formula, case, theory, remark, reaction enthalpy at 298 K [eV]
reaction Ru(acac)2(CO)2(g) + 25/2 O2(g) → Ru(s) + 12 CO2(g) + 7 H2O(g), acac: acetylacetonate, ωB97M(2) with measured sublimation enthalpies, the same calculation in ωB97M-V missed its lab check, -53.78